First-principles data

1. NbW3 (space group #131), Ti substituting for Nb (Ti_Nb), 1-in-8 replacement: hybrid DFT (HSE06) mean density of states in a window of roughly ±0.4 eV centred on EF 0.543 states/eV per atom
2. HfGeO4 (space group P-421m), (100) surface, 11.6 Å film: hybrid DFT (HSE06) calculated Eg 4.84 eV
3. Al5InGa2Sb4As4 (space group P1): hybrid DFT (HSE06) calculated Eg 0.63 eV
4. Ba6ZnHg2In3 (space group #71): DFT (r2SCAN) bulk modulus B0 25 GPa
5. ZnTaVO6 (space group #8): PBEsol+U (remark: doubtful: it includes the strain energy of another functional's geometry) mixing energy relative to ZnV2O6 and ZnTa2O6 in the C2/m structure 5.979 meV/atom
6. SrCaNCl(11-20) (space group #160), 7.5 Å thick film: hybrid DFT (HSE06) surface energy γ 0.81 J/m²
7. Hf4MnFe3 (space group P4/mmm), (110) surface, 8.8 Å film: DFT (r2SCAN) (remark: doubtful) surface energy γ 2.00 J/m²
8. ScGeTe, (100) thin film, slab thickness of about 10 Å, surface indexed in the ordered cell: DFT (r2SCAN) (remark: doubtful) mean density of states in a window of roughly ±0.2 eV centred on EF 0.477 states/eV per atom